DFT results

[r²SCAN] ordered Ga0.25Al0.75P in P-43m, As interstitial defect, alloy with ordered site occupancies: distance from the As atom to its nearest neighbour, Ga (charge +1) = 2.29 Å, distance from the As atom to its nearest neighbour, Al (charge -1) = 2.30 Å